Calculated properties

formula & case & functional & surface energy σ [J m-2] & observed \\
\hline
trigonal selenium & (02$\bar{2}$1) surface & r²SCAN+rVV10 & 0.24 & Se (P3121): mean surface energy 0.291 J/m² (sessile drop) \\